Simulation summary

compound & case & method & remark & result \\
\hline
bare silicon (001) surface with a 2×1 reconstruction & band of the Ge-H stretch of GeH bonded to B, Ge and two Si (one mode per cell) at the reacting site after the step BH3(g) → BH2* + H* (at the two atoms of one dimer (bare Ge and bare Ge)), 2.4 nm² supercell & r2SCAN+rVV10 & not checked against measurements; this method's intensities are noisy on Si and Ge, and weak ones by twofold or more; the product may have lower forms & infrared intensity per cell for polarization perpendicular to the surface 10 km/mol \\
α-cristobalite SiO2(101) with 4.9 F per nm² & band of the Si-F stretch of F bonded to Si (mixed with the motion of the slab's own bonds; 8 modes per cell), 1.6 nm² supercell & DFT (PBEsol) & not checked against measurements; rough, from few k-points & in-plane IR intensity per cell (x + y) 280 km/mol \\